{"compound": "Cs2ZnO2", "space_group": "C2/m, #12", "method": "DFT-r2SCAN", "formation energy per atom [eV atom⁻¹]": -1.41}
{"compound": "CsAc2Ag5Au", "space_group": "P-6m2, #187", "method": "DFT-r2SCAN", "formation energy per atom [eV atom⁻¹]": -0.29}
{"compound": "Os3IrB4", "space_group": "P-6m2, #187", "method": "DFT-PBEsol", "formation energy per atom [eV atom⁻¹]": -0.23}
{"compound": "niobium phosphide (NbP)", "space_group": "I4_1md, #109", "method": "DFT-r2SCAN", "formation energy per atom [eV atom⁻¹]": -1.11}
{"compound": "BaRuGe", "space_group": "Cmcm, #63", "method": "DFT-r2SCAN", "formation energy per atom [eV atom⁻¹]": -0.50}
{"compound": "Ni2Ga", "space_group": "P2/m, #10", "method": "DFT-r2SCAN", "formation energy per atom [eV atom⁻¹]": -0.27}
{"compound": "TiPtAl5", "space_group": "P4/mmm, #123", "method": "DFT-r2SCAN", "formation energy per atom [eV atom⁻¹]": -0.59}
{"compound": "KRaAs", "space_group": "F-43m, #216", "method": "r²SCAN+rVV10", "formation energy per atom [eV atom⁻¹]": -0.89}